r2SCAN on r2SCAN+rVV10 geometries gives an O atom (in Cl3GaHHfO2; bonded to Ga and Hf) of the adsorbed product of the step Ga-O-H* + HfCl4 → Ga-O-HfCl3* + HCl (earlier: GaMe3 binds at O-H and loses Me as CH4, then H2O replaces the grafted group's Me with OH, releasing CH4 (twice)) on α-cristobalite SiO2(101) with 4.9 single silanols per nm² (coverage 0.61 per nm²) (remark: the product may have lower forms) a net Bader charge of the oxygen atom in the ground state of -1.23 e, a final-state Bader charge of O, including the core-hole charge of -0.72 e and a ΔN_Bader of the adsorbate (core-hole state minus ground state, overestimates charge transfer) of 0.15. r2SCAN on r2SCAN+rVV10 geometries gives a surface O atom (bonded to 2 Hf, and to Al of the adsorbate; 0.1 Å above the adsorbate-free surface's top heavy atom; O-Hf 2.02 to 2.22 Å, O-adsorbate Al 1.81 Å) beside reacted AlMe3 (split into C2H6Al (on Hf and O) and CH3 (on Hf)) on clean monoclinic HfO2(001) slab (adsorbed at a surface density of 0.95 × 10¹⁴ per cm²) (remark: the surface is metastable, as it has a lower form; other products may be lower) a net Bader charge of the oxygen atom in the ground state of -1.44 e and a final-state Bader charge of O, including the core-hole charge of -0.85 e. DFT-r2SCAN predicts that an Ag-for-Ga substitution (Ag_Ga) in InGaZnO4 (space group P2/m) (ordered rows of gallium and zinc, defect charge 0) has an average partial charge from Bader analysis of 2 oxygen atoms 2.0 Å away from the defect center of -1.12 e, an average partial charge from Bader analysis of 3 oxygen atoms 2.2 Å away from the defect center of -1.19 e, a Q_Ga (Bader, single atom at r = 3.1 Å from the defect centre) of 1.93 e, an average partial charge from Bader analysis of 2 zinc atoms 3.1 Å away from the defect center of 1.34 e, an average partial charge from Bader analysis of 2 gallium atoms 3.4 Å away from the defect center of 1.92 e and an average partial charge from Bader analysis of 4 zinc atoms 3.4 Å away from the defect center of 1.33 e. r2SCAN on r2SCAN+rVV10 geometries predicts that a surface O atom (bonded to Cl of the adsorbate; accepting an H bond from O; 0.3 Å below the adsorbate-free surface's top heavy atom) beside reacted ClF3 (split into ClFO (with O from the slab, with no bond to the surface) and 2 × F (on Al)) on a-Al2O3 with OH coverage of 7.2 nm⁻² (adsorbed at a surface density of 0.90 × 10¹⁴ per cm²) (remark: one small patch, and a learned potential made the glass; the surface is metastable, as it has a lower form; other products may be lower) has a net Bader charge of the oxygen atom in the ground state of -0.83 e. r2SCAN on r2SCAN+rVV10 geometries predicts that an O atom (in MoO2; bonded to Mo) of the adsorbed product of the step MoO2Cl* → MoO2* + Cl* (earlier: MoO2Cl2 dissociates at its bond to Cl) on clean anatase TiO2(101) surface (adsorbed at a surface density of 0.86 × 10¹⁴ per cm²) (remark: the product may have lower forms) has a net Bader charge of the oxygen atom in the ground state of -0.76 e, a final-state Bader charge of O, including the core-hole charge of -0.48 e and a ΔN_Bader of the adsorbate (core-hole state minus ground state, overestimates charge transfer) of 0.50. DFT-r2SCAN gives a F-for-O substitution adjacent to an Y vacancy defect (F_O–Vac_Y) in cubic Y2O3 (space group Ia-3) (charge q = -2, host site Y (CN 6, d(Y–O) = 2.28 Å)) a Q_O (Bader, single atom at r = 2.6 Å from the defect centre) of -1.42 e, a Q_O (Bader, single atom at r = 2.7 Å from the defect centre) of -1.42 e, a Q_Y (Bader, single atom at r = 2.7 Å from the defect centre) of 2.21 e, a Q_Y (Bader, single atom at r = 2.8 Å from the defect centre) of 2.19 e, a Q_Y (Bader, single atom at r = 3.0 Å from the defect centre) of 2.20 e and an average partial charge from Bader analysis of 2 oxygen atoms 3.1 Å away from the defect center of -1.42 e. DFT-r2SCAN gives a Rh-for-Zr substitution (Rh_Zr) in monoclinic ZrO2 (space group P21/c) (charge -1, atom: O with 1 Rh at 1.99 Å and 2 Zr at 2.05 to 2.09 Å, 2.0 Å from the defect) a net Bader charge on O in the ground state of -1.15 e and a defect-induced change in the Bader charge on oxygen of 0.15 e. DFT-r2SCAN gives an Al vacancy defect adjacent to an O vacancy defect (Vac_Al–Vac_O) in rhombohedral LaAlO3 (space group R-3c) (defect charge of -1) a Q_O (Bader, single atom at r = 3.3 Å from the defect centre) of -1.57 e, an average partial charge from Bader analysis of 2 lanthanum atoms 3.7 Å away from the defect center of 2.14 e, a Q_Al (Bader, single atom at r = 3.9 Å from the defect centre) of 2.51 e, a Q_Al (Bader, single atom at r = 4.0 Å from the defect centre) of 2.51 e and a Q_Al (Bader, single atom at r = 4.8 Å from the defect centre) of 2.51 e. r2SCAN on r2SCAN+rVV10 geometries predicts that an O atom (in C5H7O2; bonded to C, and to In of the surface; one of 2 alike) of reacted acetylacetone (enol) (split into C5H7O2 (on In) and H (on O)) on bare bixbyite In2O3(111) (coverage 0.56 per nm²) (remark: other products may be lower) has a net Bader charge of the oxygen atom in the ground state of -1.24 e, a final-state Bader charge of O, including the core-hole charge of -0.74 e and a ΔN_Bader of the adsorbate (core-hole state minus ground state, overestimates charge transfer) of 0.21. r2SCAN on r2SCAN+rVV10 geometries gives an O atom (in C5O5W; bonded to C, and to 2 W of the surface) of reacted W(CO)6 (split into C5O5W (on W) and CO (on W)) on bare W(110) surface (adsorbed at a surface density of 0.88 × 10¹⁴ per cm²) (remark: other products may be lower) a net Bader charge of the oxygen atom in the ground state of -1.13 e, a final-state Bader charge of O, including the core-hole charge of -0.75 e and a ΔN_Bader of the adsorbate (core-hole state minus ground state, overestimates charge transfer) of 0.80. DFT-r2SCAN gives a C-for-O substitution adjacent to an O vacancy defect (C_O–Vac_O) in β-Ga2O3 (charge 0, on the Ga site with 4 O at 1.84 to 1.87 Å, the O site with 3 Ga at 1.84 to 1.94 Å and the O site with 4 Ga at 1.87 to 2.07 Å) a Q_O (Bader, single atom at r = 4.2 Å from the defect centre) of -1.33 e, a Q_Ga (Bader, single atom at r = 4.2 Å from the defect centre) of 1.80 e, an average partial charge from Bader analysis of 2 oxygen atoms 4.4 Å away from the defect center of -1.31 e, a Q_Ga (Bader, single atom at r = 4.5 Å from the defect centre) of 1.68 e and a Q_Ga (Bader, single atom at r = 5.0 Å from the defect centre) of 1.87 e. DFT-r2SCAN predicts that a N-for-O substitution adjacent to an O vacancy defect (N_O–Vac_O) in ordered Hf0.5Zr0.5O2 (space group Pc) (polar orthorhombic phase, Hf and Zr in alternate (001) planes, charge +1, on the O site with 2 Hf at 2.04 to 2.13 Å and 1 Zr at 2.17 Å and the O site with 2 Hf at 2.13 to 2.25 Å and 2 Zr at 2.13 to 2.26 Å, atom: O with 2 Hf at 2.04 to 2.15 Å and 2 Zr at 2.20 to 2.33 Å, 4.3 Å from the defect) has a net Bader charge on O in the ground state of -1.31 e and a defect-induced change in the Bader charge on oxygen of 0.03 e. r2SCAN on r2SCAN+rVV10 geometries gives an O atom (bonded to Mo; one of 2 alike) of intact adsorbed MoO2Cl2 on Si(100)-(2×1), with one OH and one H on each dimer, and every OH on the same side of the row (coverage 0.85 per nm²) (remark: at best metastable, as a reacted form is lower; less sure, as electrons probably drifted into a level that the hole pulls down) a final-state Bader charge of O, including the core-hole charge of -0.60 e and a ΔN_Bader of the adsorbate (core-hole state minus ground state, overestimates charge transfer) of 0.52. r2SCAN on r2SCAN+rVV10 geometries predicts that an O atom (bonded to Mo, and to Ir of the surface) of intact adsorbed MoO2Cl2 on bare Ir(111) surface (adsorbed at a surface density of 0.98 × 10¹⁴ per cm²) (remark: partly dissociated, with a bond stretched by over 18%; at best metastable, as a reacted form is lower) has a net Bader charge of the oxygen atom in the ground state of -0.86 e, a final-state Bader charge of O, including the core-hole charge of -0.64 e and a ΔN_Bader of the adsorbate (core-hole state minus ground state, overestimates charge transfer) of 0.83. DFT-r2SCAN predicts that a Si-for-Zn substitution adjacent to a Zn vacancy defect (Si_Zn–Vac_Zn) in wurtzite ZnO (space group P63mc) (charge 0, atom: O with 1 Si at 1.67 Å and 3 Zn at 2.10 to 2.19 Å, 1.7 Å from the defect) has a net Bader charge on O in the ground state of -1.49 e and a defect-induced change in the Bader charge on oxygen of -0.22 e. r2SCAN on r2SCAN+rVV10 geometries predicts that a surface O atom (bonded to 3 Ru, and to Ga of the adsorbate; level with the adsorbate-free surface's top heavy atom) beside intact adsorbed GaEt3 on Ru(0001) surface with a 1/4 ML p(2×2) oxygen adlayer in hcp hollow sites (adsorbed at a surface density of 0.99 × 10¹⁴ per cm²) (remark: at best metastable, as a reacted form is lower) has a net Bader charge of the oxygen atom in the ground state of -1.01 e and a final-state Bader charge of O, including the core-hole charge of -0.73 e.